{"compound": "V_O with 2 added H near the a-HfO2/a-SiO2 interface", "system": "a-HfO2 side of interface 1, d = 5.5 Å", "method": "HISS", "remark": "one site in one model; a metastable level in HSE06; the passivant doesn't stay bonded at the defect; the same calculation in HSE06 missed its lab check", "+4/+3 trap level above the valence band edge of amorphous HfO2 [eV]": 4.52, "+3/+2 trap level above the valence band edge of amorphous HfO2 [eV]": 2.39}
{"compound": "interstitial oxygen near the interface between amorphous HfO2 and the underlying amorphous Al2O3", "system": "host: amorphous Al2O3, depth from interface 2: 0.3 Å, coordination at charge 0: 2 Al + 1 Hf, at charge -2: 2 Al + 1 Hf", "method": "TASK", "remark": "one site in one model; a metastable level in HSE06; the same calculation in HSE06 missed its lab check", "0/-1 trap level above the valence band edge of amorphous HfO2 [eV]": 1.54}